Simulation summary

Ga DB backed by three N atoms near the interface of Si3N4 with the polar faces of Al0.25Ga0.75N, 0.6 Å into the Al0.25Ga0.75N from interface 1, the metal face, (0001), of Al0.25Ga0.75N against Si3N4, total charge 0, reaction: Ga• + H2 → Ga-H + H
functional: RPBE
remark: one path at one site in one model; the released atom ends up bonded, not free; an end point may not be fully relaxed; more than one step, with one saddle converged; not checked against measurements
reverse barrier: 0.02 eV

amorphous InGaZnO4 surface with an OH density of 6.9 nm⁻², etch step *In + *OH + HF(g) + NH3(g) → *In-F + H2O(g) + NH3(g) (HF turning OH into H2O, with NH3 as the proton's relay, with its F going to In), surface unit cell of 1.16 nm²
functional: rev-vdW-DF2//r2SCAN+rVV10
remark: not checked against measurements; a barrierless path may exist; a higher saddle may lie on the way; one patch of a glass that a learned potential made; the saddle covers only a later part of the step; the saddle covers only part of the step; the surface is metastable, as it has a lower form
reverse barrier (from the adsorbed products): 0.02 eV

a regular Si-N bond near the interface of Si3N4 on Si(001), 0.5 Å into the Si from interface 1, total charge 0, reaction: Si-N + H2O → Si-OH + H-N
functional: RPBE
remark: one path at one site in one model; not checked against measurements
reverse barrier: 0.51 eV

otherwise H-terminated Si(001)-(2×1) with rebonded SB steps, reaction GeH3SiH3(g) → GeH3* + SiH3* (dissociative adsorption) at two neighbouring rebonded atoms at a step's foot (bare Si and bare Si), surface cell area 4.73 nm²
functional: rev-vdW-DF2//r2SCAN+rVV10
remark: r2SCAN+rVV10 missed its lab check on barriers; other bonds change too; the product isn't quite the equation's
reverse barrier: 1.10 eV

GaN(0001), with three Cl for every four top Ga atoms, etch step *GaCl + HCl(g) → *GaCl-Cl + H (on 1 N) (HCl splitting its H-Cl bond), four-coordinate nitrogen site, initial bond distances to gallium 1.93, 1.94, 1.95 and 1.98 Å, 1.05 nm² cell
functional: HSE06-D3(BJ)//r2SCAN+rVV10
remark: not checked against measurements; a higher saddle may lie on the way; a lower path may exist; the polar slab has an unscreened field; the saddle covers only a later part of the step; the saddle covers only part of the step
reverse barrier: 1.06 eV

silicon dangling bond with two Si neighbors and one O neighbor, near the interface between Si(001) and HfO2, 0.4 Å into the Si from interface 1, the upper (001) face of Si against HfO2, total charge 0, reaction: Si• + HF → Si-F + H
functional: HISS
remark: one path at one site in one model; the released atom ends up bonded, not free; an end point may not be fully relaxed; more than one step, with one saddle converged; not checked against measurements
reverse barrier: 1.26 eV

a-SiO2 with 4.1 F atoms/nm², etch step (*O)2SiF2 + HF(g) + NH3(g) → (*O)SiF3 + *OH + NH3(g) (HF breaking the Si-O back bond, with NH3 as the proton's relay), Si center, neighbors before reaction F (1.56 Å), F (1.58 Å), O (1.60 Å) and O (1.61 Å), scission of the 1.61 Å bond, 1.45 nm² cell
functional: HSE06-D3(BJ)//r2SCAN+rVV10
remark: r2SCAN+rVV10 missed its lab check on barriers; a barrierless path may exist; a higher saddle may lie on the way; one patch of a glass that a learned potential made; one site of one small amorphous model; the saddle covers only a later part of the step; the saddle covers only part of the step; the surface is metastable, as it has a lower form
reverse barrier (from the adsorbed products): 0.10 eV

hydroxylated alpha-Al2O3 (0001) surface with 15.3 bridging OH groups per square nanometre, reaction O-H* + O-MoCl4* → (O)2MoCl3* + HCl (later ligand exchange; following O-H* + MoCl5 → O-MoCl4* + HCl; the grafted Mo is bonded to one O of the surface), surface cell area 1.37 nm²
functional: HSE06-D3(BJ)//r2SCAN+rVV10
remark: r2SCAN+rVV10 missed its lab check on barriers; other bonds change too
reverse barrier (from the adsorbed products): 1.18 eV

O-vacancy defect near the interface of an amorphous ZrO2 film on amorphous SiO2, 5.6 Å into the amorphous ZrO2 from interface 1, total charge +1, reaction: H in the O vacancy → the vacancy + H on a nearby anion
functional: HISS
remark: one path at one site in one model; the products have a lower arrangement; not checked against measurements
reverse barrier: 0.26 eV
reaction energy (final less initial state): 2.63 eV

C3≡Si• dangling bond near the SiO2/4H-SiC(1-100) interface, 0.2 Å into the 4H-SiC from interface 1, total charge 0, reaction: Si• + H2 → Si-H + H
functional: r2SCAN meta-GGA
remark: one path at one site in one model; the end was held apart, and is no minimum; a doubtful saddle; no saddle lies above both ends; the same calculation in HSE06 missed its lab check
reverse barrier: 0.00 eV

Si DB with three O nearest neighbours near the Si(001)/SiO2 interface (model #2), 2.6 Å into the amorphous SiO2 from interface 1, total charge 0, reaction: Si-H + H2O → Si-OH + H2
functional: HSE06 hybrid DFT
remark: one path at one site in one model; the products have a lower arrangement; not checked against measurements
reverse barrier: 2.55 eV
reaction energy (final less initial state): -0.67 eV

fluorinated β-Ga2O3(010) with 11.6×10¹⁴ F/cm², ligand transfer F* + HCl → Cl* + HF, which hands Cl to a top Ga atom (originally bonded to 3 F and 2 O), surface unit cell of 1.37 nm²
functional: RPBE//r2SCAN+rVV10
remark: r2SCAN+rVV10 missed its lab check on barriers; a higher saddle may lie on the way; the saddle covers only a later part of the step; the saddle covers only part of the step; the saddle may be that of another motion; the surface is metastable, as it has a lower form
reverse barrier (from the adsorbed products): 0.69 eV